crystal, space group, case, functional, remark, work function [eV]
Ti₅AlSb₂, I4/mcm, "(101) facet, film 6.9 angstroms in thickness", vdW-DF-cx, -, 3.44
ZrAuCu, I4mm, "(100) facet, film 5.1 angstroms in thickness", DFT (PBEsol), -, 4.24
Pt₂Au, P-3m1, "(0001) facet, film 13.9 angstroms in thickness", r2SCAN meta-GGA, -, 5.90
BaSr₂Pd, Cmcm, "(001) facet, film 20.7 angstroms in thickness", r2SCAN meta-GGA, -, 2.46
MnPdP, P4/nmm, "(100) facet, film 7.3 angstroms in thickness", HSE12s, -, 4.28
Ti3Cu4Si2, P-62m, "(10-10) surface, 20.9 Å film", r2SCAN meta-GGA, -, 3.65
Ta₆Nb₅, C2/m, "(100) facet, film 5.9 angstroms in thickness", HISS, -, 3.54
Pt₅NiGeSi₂, I-4m2, "(100) facet, film 3.9 angstroms in thickness", HISS, doubtful, 4.95